Calculated properties

Formula, Case, Theory, Remark, Thermochemical threshold energy at 0 K [eV]
gas-phase dissociative electron attachment e⁻ + BH2(OtBu) → BH(OtBu)⁻ + H, -, r2SCAN-D4//ωB97X-D3(BJ), not checked against measurements, 4.29
the gas-phase dissociative ionization e⁻ + Ga(C5Me5)Me2 → Ga(C5Me5)Me⁺ + CH3 + 2 e⁻, -, B2GP-PLYP-D3(BJ)//ωB97X-D3(BJ), not checked against measurements, 7.83
electron-impact ion-pair formation from gas-phase RhOCl2 giving RhOCl⁺ and Cl⁻, -, CCSD(T)//ωB97X-D3(BJ), not checked against measurements; some of this molecule's thresholds have a large triples correction; a ground state's spin is unsure; spin-contaminated, 9.31
gas-phase dissociative electron attachment e⁻ + MoO(NMe2) → Mo(NMe2) + O⁻, -, CCSD(T)//ωB97X-D3(BJ), not checked against measurements; some of this molecule's thresholds have a large triples correction, 5.44
the gas-phase dissociative ionization e⁻ + GaCl2(NSi2H6) → GaCl(NSi2H6)⁺ + Cl + 2 e⁻, -, CCSD(T)//ωB97X-D3(BJ), not checked against measurements, 11.59
gas-phase dissociative ionization e⁻ + MoMe → Mo + CH3⁺ + 2 e⁻, -, B2GP-PLYP-D3(BJ)//ωB97X-D3(BJ), not checked against measurements, 11.88
gas-phase dissociative ionization e⁻ + Te(OH)(OMe) → Te(OMe)⁺ + OH + 2 e⁻, -, PBE0-D3(BJ)//ωB97X-D3(BJ), not checked against measurements, 11.06
gas-phase dissociative electron attachment e⁻ + TiCpH → TiCp + H⁻, -, ωB97M-V//ωB97X-D3(BJ), not checked against measurements; a ground state's spin is unsure, 2.49
gas-phase dissociative ionization e⁻ + SbH2Ph → SbH2 + Ph⁺ + 2 e⁻, -, CCSD(T)//ωB97X-D3(BJ), not checked against measurements, 11.06
gas-phase dissociative electron attachment e⁻ + HfH(NMe2)2 → Hf(NMe2)2⁻ + H, -, r2SCAN-D4//ωB97X-D3(BJ), not checked against measurements, 3.08
the gas-phase dissociative ionization e⁻ + NbCl5(PH3) → NbCl4(PH3) + Cl⁺ + 2 e⁻, -, ωB97M-V//ωB97X-D3(BJ), not checked against measurements, 15.74
the gas-phase dissociative electron attachment e⁻ + HfI(NMe2)3 → Hf(NMe2)3 + I⁻, -, B2GP-PLYP-D3(BJ)//ωB97X-D3(BJ), not checked against measurements, 1.52
"dissociative attachment of a free electron to CoOCl2 (gas phase, products CoCl2⁻ and O)", -, CCSD(T)//ωB97X-D3(BJ), not checked against measurements; some of this molecule's thresholds have a large triples correction, -0.48
"dipolar dissociation (DD) channel e + Si3Cl8 → Cl⁻ + [SiCl3SiClSiCl3]⁺ + e (gas phase, rearranged cation)", parent molecule: octachlorotrisilane, B2GP-PLYP-D3(BJ)//ωB97X-D3(BJ), not checked against measurements, 8.43
"reaction Zn(OSiH3)(g) + e⁻ → Zn(g) + SiH3O⁺(g, rearranged) + 2e⁻", -, ωB97M-V//ωB97X-D3(BJ), not checked against measurements, 8.13
gas-phase dissociative ionization e⁻ + TiCl4(OMe2) → TiCl3(OMe2)⁺ + Cl + 2 e⁻, -, B2GP-PLYP-D3(BJ)//ωB97X-D3(BJ), not checked against measurements, 10.23
gas-phase dissociative electron attachment e⁻ + Ta(NtBu)(NMe2) → Ta(NtBu) + NMe2⁻, -, r2SCAN-D4//ωB97X-D3(BJ), not checked against measurements, 3.35
the gas-phase dissociative electron attachment e⁻ + SbCl3(PH3) → SbCl2(PH3) + Cl⁻, -, r2SCAN-D4//ωB97X-D3(BJ), not checked against measurements, -0.17
InF3⁺ + CO + 2e⁻ channel in electron ionization of gas-phase InF3(CO), -, B2GP-PLYP-D3(BJ)//ωB97X-D3(BJ), not checked against measurements, 13.67
gas-phase dissociative ionization e⁻ + MnCp(OH) → MnCp⁺ + OH + 2 e⁻, -, ωB97M-V//ωB97X-D3(BJ), not checked against measurements, 10.86
the gas-phase dissociative ionization e⁻ + BCl2(O2CH) → BCl(O2CH) + Cl⁺ + 2 e⁻, -, r2SCAN-D4//ωB97X-D3(BJ), not checked against measurements, 17.30
gas-phase dissociative electron attachment e⁻ + Mg(tBu)Cl → Mg(tBu)⁻ + Cl, -, ωB97M-V//ωB97X-D3(BJ), not checked against measurements, 3.85
dissociative electron attachment to gas-phase Ga(OAc)3 yielding rearranged Ga(OAc)2⁻ and OAc, -, PBE0-D3(BJ)//ωB97X-D3(BJ), not checked against measurements, 2.10
dissociative electron attachment to gas-phase TiOF2 yielding F⁻ and TiOF, -, CCSD(T)//ωB97X-D3(BJ), not checked against measurements; some of this molecule's thresholds have a large triples correction, 3.21